Computed values

According to HSE06, zinc- and tungsten-codoped wurtzite GaN, with 6.25% and 2.08% of cation sites occupied, respectively (stress-free, Ga44Zn3WN48 SQS supercell, one configuration, monodomain) (remark: the same calculation in r2SCAN+rVV10 missed its lab check) has a 33 component of the piezoelectric strain tensor d of 2.6 pm/V, a 31 component of the piezoelectric strain tensor d of -1.4 pm/V, a 15 component of the piezoelectric strain tensor d of -2.8 pm/V and a piezoelectric strain coefficient d33,f of a laterally clamped film, along c of 1.91 pm/V.
According to HSE06, HfO2:Si (polar orthorhombic, Pca2_1) with Si on 3.12% of cation sites and 1.56% of O sites vacant, the vacancies uncompensated (zero stress, single Hf31SiO63 SQS, single domain, axis 1 ∥ long axis, axis 3 ∥ P (fluorite reference)) (remark: not checked against measurements) has a 33 component of the piezoelectric strain tensor d of -2.3 pm/V, a 31 component of the piezoelectric strain tensor d of -4.2 pm/V, a 32 component of the piezoelectric strain tensor d of -0.7 pm/V, a 15 component of the piezoelectric strain tensor d of -4.4 pm/V, a 24 component of the piezoelectric strain tensor d of 10.0 pm/V and a piezoelectric strain coefficient d33,f of a laterally clamped film, along c of -3.51 pm/V.
According to r2SCAN+rVV10, Ga,Ta-codoped polar orthorhombic ZrO2 (Pca2₁) with 12.5% Ga and 12.5% Ta on the cation sites (zero stress, single Zr24Ga4Ta4O64 SQS, single domain, axis 1 ∥ long axis, axis 3 ∥ P (fluorite reference)) (remark: not checked against measurements; linear only in small strains; functionals disagree widely) has a 33 component of the piezoelectric strain tensor d of -7.6 pm/V and a piezoelectric strain coefficient d33,f of a laterally clamped film, along c of -12.55 pm/V.
At the PBEsol level, As-doped wurtzite Al0.75Sc0.25N (2.08% anion substitution) (stress-free, Al36Sc12N47As SQS supercell, one configuration, monodomain) (remark: the same calculation in r2SCAN+rVV10 missed its lab check) shows a 33 component of the piezoelectric strain tensor d of 16.4 pm/V, a 31 component of the piezoelectric strain tensor d of -6.0 pm/V, a 15 component of the piezoelectric strain tensor d of -2.8 pm/V and a piezoelectric strain coefficient d33,f of a laterally clamped film, along c of 9.94 pm/V.
At the HSE06 level, tellurium-doped Hf0.5Zr0.5O2 in the polar Pca2_1 phase, Te on 6.25% of cation sites (zero stress, single Hf15Zr15Te2O64 SQS, single domain, axis 1 ∥ long axis, axis 3 ∥ P (fluorite reference)) (remark: not checked against measurements) shows a 33 component of the piezoelectric strain tensor d of -0.8 pm/V, a 31 component of the piezoelectric strain tensor d of -4.6 pm/V, a 32 component of the piezoelectric strain tensor d of -1.5 pm/V, a 15 component of the piezoelectric strain tensor d of -3.9 pm/V, a 24 component of the piezoelectric strain tensor d of 6.2 pm/V and a piezoelectric strain coefficient d33,f of a laterally clamped film, along c of -2.53 pm/V.
According to r²SCAN, cation-deficient wurtzite AlN with 2.08% of cation sites vacant to compensate O on 6.25% of anion sites (relaxed lattice, Al47N45O3 simulation cell, single ferroelectric domain) (remark: the same calculation in r2SCAN+rVV10 missed its lab check) has a 33 component of the piezoelectric strain tensor d of 5.2 pm/V, a 31 component of the piezoelectric strain tensor d of -2.2 pm/V, a 15 component of the piezoelectric strain tensor d of -2.6 pm/V and a piezoelectric strain coefficient d33,f of a laterally clamped film, along c of 3.92 pm/V.
According to LDA, Al,Ta-codoped polar orthorhombic Hf0.5Zr0.5O2 (Pca2₁) with 12.5% Al and 12.5% Ta on the cation sites (zero stress, single Hf12Zr12Al4Ta4O64 SQS, single domain, axis 1 ∥ long axis, axis 3 ∥ P (fluorite reference)) (remark: not checked against measurements; uncertain, as one strain is very soft; functionals disagree widely) has a 33 component of the piezoelectric strain tensor d of -2.2 pm/V.
According to r²SCAN, magnesium- and tantalum-codoped wurtzite GaN, with 8.33% and 4.17% of cation sites occupied, respectively (stress-free, Ga42Mg4Ta2N48 SQS supercell, one configuration, monodomain) (remark: the same calculation in r2SCAN+rVV10 missed its lab check) has a 33 component of the piezoelectric strain tensor d of 3.3 pm/V, a 31 component of the piezoelectric strain tensor d of -1.6 pm/V, a 15 component of the piezoelectric strain tensor d of -2.9 pm/V and a piezoelectric strain coefficient d33,f of a laterally clamped film, along c of 2.46 pm/V.
According to LDA, wurtzite GaN with 25% Sc on the cation sublattice (stress-free, Ga36Sc12N48 SQS supercell, one configuration, monodomain) (remark: the same calculation in r2SCAN+rVV10 missed its lab check) has a 33 component of the piezoelectric strain tensor d of 9.5 pm/V, a 31 component of the piezoelectric strain tensor d of -3.9 pm/V, a 15 component of the piezoelectric strain tensor d of -3.7 pm/V and a piezoelectric strain coefficient d33,f of a laterally clamped film, along c of 5.87 pm/V.
According to LDA, polar orthorhombic (Pca21) HfO2 with B on 12.5% of the cation sites and compensating vacancies on 3.12% of the O sites (stress-free, one quasi-random Hf28B4O62 cell, single domain, axis 1 the long one and 3 along the polarization as counted from fluorite) (remark: not checked against measurements) has a 33 component of the piezoelectric strain tensor d of -1.4 pm/V, a 31 component of the piezoelectric strain tensor d of -2.0 pm/V, a 32 component of the piezoelectric strain tensor d of -1.1 pm/V, a 15 component of the piezoelectric strain tensor d of -2.3 pm/V, a 24 component of the piezoelectric strain tensor d of 5.3 pm/V and a piezoelectric strain coefficient d33,f of a laterally clamped film, along c of -2.39 pm/V.
At the HSE06 level, Y,Ta-codoped polar orthorhombic Hf0.5Zr0.5O2 (Pca2₁) with 12.5% Y and 12.5% Ta on the cation sites (zero stress, single Hf12Zr12Y4Ta4O64 SQS, single domain, axis 1 ∥ long axis, axis 3 ∥ P (fluorite reference)) (remark: not checked against measurements) shows a 33 component of the piezoelectric strain tensor d of -2.0 pm/V, a 31 component of the piezoelectric strain tensor d of -6.7 pm/V, a 32 component of the piezoelectric strain tensor d of -1.8 pm/V, a 15 component of the piezoelectric strain tensor d of -5.0 pm/V, a 24 component of the piezoelectric strain tensor d of 6.8 pm/V and a piezoelectric strain coefficient d33,f of a laterally clamped film, along c of -4.09 pm/V.
At the HSE06 level, the polar Pca2₁ phase of ZrO2 with 3.12 cat.% La and Cl on 1.56% of anion sites (zero stress, single Zr31LaO63Cl SQS, single domain, axis 1 ∥ long axis, axis 3 ∥ P (fluorite reference)) (remark: not checked against measurements) shows a 33 component of the piezoelectric strain tensor d of -1.8 pm/V, a 31 component of the piezoelectric strain tensor d of -5.6 pm/V, a 32 component of the piezoelectric strain tensor d of -2.5 pm/V, a 15 component of the piezoelectric strain tensor d of -5.2 pm/V, a 24 component of the piezoelectric strain tensor d of 6.6 pm/V and a piezoelectric strain coefficient d33,f of a laterally clamped film, along c of -3.94 pm/V.
According to HSE06, zinc- and titanium-codoped wurtzite AlN, with 8.33% and 8.33% of cation sites occupied, respectively (stress-free, Al40Zn4Ti4N48 SQS supercell, one configuration, monodomain) (remark: the same calculation in r2SCAN+rVV10 missed its lab check) has a 33 component of the piezoelectric strain tensor d of 7.3 pm/V, a 31 component of the piezoelectric strain tensor d of -2.8 pm/V, a 15 component of the piezoelectric strain tensor d of -2.3 pm/V and a piezoelectric strain coefficient d33,f of a laterally clamped film, along c of 5.34 pm/V.
At the PBEsol level, polar orthorhombic (Pca21) ZrO2 with Zn on 3.12% of the cation sites and W on 3.12% of the cation sites (stress-free, one quasi-random Zr30ZnWO64 cell, single domain, axis 1 the long one and 3 along the polarization as counted from fluorite) (remark: not checked against measurements) shows a 33 component of the piezoelectric strain tensor d of -2.5 pm/V, a 31 component of the piezoelectric strain tensor d of -4.3 pm/V, a 32 component of the piezoelectric strain tensor d of -3.0 pm/V, a 15 component of the piezoelectric strain tensor d of -3.8 pm/V, a 24 component of the piezoelectric strain tensor d of 9.5 pm/V and a piezoelectric strain coefficient d33,f of a laterally clamped film, along c of -4.72 pm/V.
At the PBEsol level, zinc- and zirconium-codoped wurtzite AlN, with 12.5% and 12.5% of cation sites occupied, respectively (stress-free, Al36Zn6Zr6N48 SQS supercell, one configuration, monodomain) (remark: the same calculation in r2SCAN+rVV10 missed its lab check) shows a 33 component of the piezoelectric strain tensor d of 14.4 pm/V, a 31 component of the piezoelectric strain tensor d of -5.5 pm/V, a 15 component of the piezoelectric strain tensor d of -3.5 pm/V and a piezoelectric strain coefficient d33,f of a laterally clamped film, along c of 9.16 pm/V.
At the r²SCAN level, wurtzite Al0.67Sc0.33N with 12.5% B on the cation sublattice (stress-free, Al26Sc16B6N48 SQS supercell, one configuration, monodomain) (remark: the same calculation in r2SCAN+rVV10 missed its lab check) shows a 33 component of the piezoelectric strain tensor d of 22.1 pm/V, a 31 component of the piezoelectric strain tensor d of -7.7 pm/V, a 15 component of the piezoelectric strain tensor d of -2.4 pm/V and a piezoelectric strain coefficient d33,f of a laterally clamped film, along c of 11.97 pm/V.